{"compound": "Ag1 Au3", "space_group": "C2/m, #12", "system": "neutral interstitial H atom (H_i), supercell of 36 atoms, under gold-rich conditions", "method": "SevenNet-0 (machine-learned potential)", "defect formation energy [eV]": 0.7}
{"compound": "Cd1 Mo1 O6 Te1", "space_group": "P-42_1m, #113", "system": "two-dimensional (2D) nanosheet, 1 monolayer", "observed": "bulk Cd1 Mo1 O6 Te1 (tetragonal, P-421m): band gap = 3.59 eV", "method": "HSE06@PBE", "theoretical bandgap energy [eV]": 4.7}
{"compound": "Co1 Mo1 Si1", "space_group": "F-43m, #216", "method": "PET-OMat-S (machine-learned potential)", "remark": "without LO-TO splitting", "ω_max(Γ) [cm^-1]": 318}
{"compound": "S2 Se3 Te1 Zn6 (100) surface", "space_group": "C2, #5", "system": "11.9-Å-thick slab", "method": "RPBE", "remark": "doubtful: it includes the strain energy of another functional's geometry", "surface energy γ [J m-2]": 0.3}
{"compound": "Ca1 F6 Sr2 (11-20) surface", "space_group": "P-3m1, #164", "system": "7.9-Å-thick slab", "method": "PW91", "remark": "doubtful: it includes the strain energy of another functional's geometry", "surface energy γ [J m-2]": 0.5}
{"compound": "Ge1 Pt4 Si1", "space_group": "Cmmm, #65", "system": "neutral Si on the Ge site (Si_Ge), periodic cell with 24 atoms", "method": "DFT (PBE)", "density of states N(E) averaged over approximately E_F ± 0.4 eV [states/eV per atom]": 0.278}
{"compound": "α-platinic oxide", "space_group": "P-3m1, #164", "system": "substitutional Br impurity at the O site (Br_O), on 1 of 18 sublattice sites", "method": "PBE+D3(BJ)", "substitution energy [eV]": 2.0}
{"compound": "Ir3Ge7-type trimolybdenum heptaantimonide", "system": "substitutional As impurity at the Sb site (As_Sb) (7-fold site), on 1 of 28 sublattice sites", "method": "DFT (PBE)", "remark": "doubtful", "density of states N(E) averaged over approximately E_F ± 0.4 eV [states/eV per atom]": 0.707}
{"compound": "In2 S1 Se1", "space_group": "R3m, #160", "system": "two-dimensional (2D) nanosheet, 1 monolayer", "method": "DFT-LDA", "theoretical smallest valence-to-conduction band gap at the same k-point [eV]": 1.667}
{"compound": "nickel monoaluminide (NiAl)", "system": "slab cut parallel to the (110) plane, roughly 14 Å in thickness, outermost Al sites occupied by Pt", "method": "DFT (PBEsol)", "mean NN distance [angstrom]": 2.433, "out-of-plane distance between the outermost atoms [angstrom]": 12.29, "separation between a replacement atom and the closest atom in the rest of the thin film [angstrom]": 2.481}
{"compound": "Cs2 Se3", "space_group": "Cmc2_1, #36", "method": "DFT (PBEsol)", "theoretical smallest valence-to-conduction band gap at the same k-point [eV]": 0.769}
{"compound": "Bi1 K2 O6 Ta1", "space_group": "Fm-3m, #225", "system": "substitutional F impurity at the O site (F_O), on 1 of 18 sublattice sites", "method": "DFT (PBE)", "remark": "doubtful", "theoretical maximum gap around the Fermi energy [eV]": 1.827}
{"compound": "iron monoantimonide (FeSb)", "space_group": "P6_3/mmc, #194", "system": "(11-20) face, 8.0-Å-thick slab", "method": "DFT (PBEsol)", "magnetic moment [μ_B/atom]": 1.0}
{"compound": "α-anhydrous magnesium chloride", "space_group": "R-3m, #166", "system": "two-dimensional (2D) nanosheet, 1 monolayer", "observed": "bulk MgCl2 (R-3m): band gap = 9.2 eV", "method": "HSE06 hybrid DFT", "theoretical smallest valence-to-conduction band gap at the same k-point [eV]": 7.532}
{"compound": "Al4 As4 B1 Sb1", "space_group": "P1, #1", "system": "substitutional Pb impurity at the Al site (Pb_Al) (site 1 of 4), on 1 of 12 sublattice sites", "method": "PET-OMAD-S (machine-learned potential)", "substitution energy [eV]": 1.5}
{"compound": "As2 Ga2 In3 P3 (010) surface", "space_group": "Imm2, #44", "system": "6.1-Å-thick slab", "method": "SevenNet-0 (machine-learned potential)", "surface energy γ [J m-2]": 0.5}
{"compound": "Ga5 In1 N6", "space_group": "P1, #1", "system": "neutral vacant Ga site (Va_Ga) (site 4 of 5), periodic cell with 24 atoms", "method": "DFT (PBEsol)", "remark": "doubtful: it relaxed to a cell whose proportions differ from the given one's by over 8%", "total magnetization of the cell [μ_B]": 2.82, "maximum spin magnetic moment on a single atom [μ_B]": 0.458}
{"compound": "Al1 Ga1 O3", "space_group": "R3m, #160", "system": "two-dimensional (2D) nanosheet, 1 monolayer", "method": "HSE06+D3(BJ)", "remark": "doubtful", "CBM depth below vacuum [eV]": 6.5}
{"compound": "Ca3MgF8", "space_group": "Pm-3m", "method": "PW91", "volume per atom [Å^3/atom]": 13}
{"compound": "face-centered cubic gold (110) surface", "system": "17.3-Å-thick slab", "method": "PW91", "density of states N(E) averaged over approximately E_F ± 0.2 eV [states/eV per atom]": 0.283}
{"compound": "PbSiC2", "space_group": "P-4m2", "method": "optB88-vdW", "theoretical bandgap energy [eV]": 1.1}
{"compound": "CrOCl", "space_group": "Pmmn", "system": "neutral O interstitial, 24-atom cell", "method": "r2SCAN+rVV10", "maximum displacement of a host atom from its unrelaxed position [angstrom]": 0.956}
{"compound": "Br6 Mg2 Sn1", "space_group": "C2/m, #12", "method": "PET-MAD-S 1.6+D3(BJ) (machine-learned potential)", "E_form [eV atom⁻¹]": -1.6}
{"compound": "Cd8 Hg1 S2 Se10 Zn3", "space_group": "P1, #1", "method": "Stillinger-Weber (force field)", "volume per atom [Å^3/atom]": 26}